Simulation summary

We ran r2SCAN+rVV10 on a vacancy of Pd in free-standing monolayer PdS2 (pentagonal) and found that its equilibrium charge state at midgap is 0.00 e.

When the H2O2 + Cd(OH)(SeH)(H2O)2 reaction yielding H2O + Cd(OH)(OSeH)(H2O)2 in water (undissociated solutes at 1 mol L⁻¹ in pure water, no explicit solvent molecules) is calculated with r2SCAN-D4/SMD//B3LYP-D4 (remark: checked against only a few measurements), the reaction Gibbs energy ΔrG at 25 °C is -123.6 kJ/mol.